Calculated properties

Formula; Space group; Case; Functional; Result
C; Fd-3m; Be on C's site next to Mg on C's site, charge 0, spin 1, about C3v symmetry; PBEsol on HSE06 geometries; "net spin on all the Be atoms 0.01 electrons; net spin on all the C atoms 1.90 electrons; net spin on all the Mg atoms 0.10 electrons"
β-Ga2O3; C2/m; Be on Ga's site next to interstitial H, charge +1, spin 1/2, on the Ga site with 4 O at a mean 1.84 Å, about C1 symmetry; HSE06; "net spin on all the Be atoms -0.01 electrons; net spin on all the Ga atoms -0.02 electrons; net spin on all the H atoms 0.00 electrons; net spin on all the O atoms 1.03 electrons"
4H-silicon carbide; -; complex of substitutional Be on the Si site and substitutional S on the C site, 4H polytype, charge +1, spin 1/2, on the hexagonal site of Si and the quasi-cubic site of C, about C1 symmetry; DD-PBE0 on HSE06 geometries; "net spin on all the Be atoms 0.06 electrons; net spin on all the C atoms 0.87 electrons; net spin on all the S atoms 0.02 electrons; net spin on all the Si atoms 0.05 electrons"